Nb2WGe2 in P4/mbm, no. 127
functional: DFT (r2SCAN)
elastic tensor component C33: 275.0 GPa
elastic tensor component C44: 133.2 GPa
Poisson's ratio (Hill): 0.282
v_L (polycrystal): 5.720 km/s
transverse sound velocity v_t of the polycrystalline aggregate: 3.152 km/s
θ_D from elastic constants: 413.6 K